Q: What does PBE give for monoclinic CsAlF₄ (space group C2/c, No. 15)?
A: The mass per unit volume is 2.87 g/cm^3, the energy above the convex hull of competing phases is 29 meV per atom and the cohesive energy is 4.78 eV atom⁻¹.

Task: estimate the PBE result for hexagonal YCo₂ (space group P6₃/mmc, No. 194).
Answer: net magnetization 0.67 μB/atom
When YCo2 (amorphous) is measured, the saturation moment per atom is 1.07 μB (approximate, moment per Co atom).

Task: estimate the r²SCAN+rVV10 result for tetragonal Ca₃Cu₂O₄Br₂ (space group I4/mmm, No. 139).
Answer: net magnetization 0.00 μB/atom

Task: estimate the r2SCAN result for KH4IF4 (space group Amm2).
Answer: average volume per atom 17.5 Å3/atom

Task: estimate the r²SCAN+U result for KNa2MnF6 (space group P-1).
Answer: calculated smallest direct gap 1.66 eV

Q: What does r2SCAN give for tetragonal LiClO₄ (space group I4₁/amd, No. 141)?
A: The net magnetization is 0.00 μB/atom.

Q: What does RPBE against the same mixture give for tetragonal LaCuBi₂ (space group P4/nmm, No. 129) (compare: mixture)?
A: The E_RPBE(compound) − E_RPBE(competing-phase mixture) is -6 meV per atom.

Q: What does PBEsol give for monoclinic AgBiOBr₂ (space group P2₁/m, No. 11)?
A: The ΔH_f is -0.81 eV atom⁻¹.

Q: What does r²SCAN+D4 give for hexagonal Mo₃B₂Se₉ (space group P6̄2m, No. 189)?
A: The ΔH_f is -0.51 eV atom⁻¹.

Q: What does r²SCAN+U give for rhombohedral Na₂AgFe₃O₆ (space group R3̄m, No. 166)?
A: The calculated bandgap energy is 1.77 eV.

Q: What does r²SCAN+D4 give for monoclinic C₆H₂O₂Cl₄ (space group P2₁/c, No. 14)?
A: The ΔH_f is -0.36 eV atom⁻¹.

Q: What does GW (G0W0 from r²SCAN) give for Ti5Sn2S12 (space group P2/m) (start: r²SCAN)?
A: The calculated bandgap energy is 0.99 eV.

Q: What does r2SCAN give for hexagonal ordered MgTe₀.₅Se₀.₅ (space group P6̄m2, No. 187)?
A: The ΔH_f is -1.18 eV atom⁻¹.

Task: estimate the r2SCAN result for K3FeO4 (space group Pnma) (remark: the magnetic order is undecided).
Answer: net magnetization 0.38 μB/atom

Q: What does PBEsol+DMFT at 600 K with a fixed double counting, paramagnetic give for rhombohedral LuScFe₃Co (space group R3m, No. 160) (double counting: fixed, kelvin: 600)?
A: The DMFT gap in the paramagnetic phase is 0.0 eV, the ratio of the DMFT effective mass to the band mass is 2.5, the linear specific-heat coefficient γ (DMFT, per f.u.) is 66.8 mJ/(mol K²), the largest long-time local moment (z component, paramagnetic DMFT) is 1.2 μ_B and the maximum instantaneous local moment along a single axis (DMFT) is 2.13 μ_B.

Task: estimate the r2SCAN result for monoclinic ZnTiB₂O₆ (space group C2/c, No. 15).
Answer: ΔH_f -2.55 eV atom⁻¹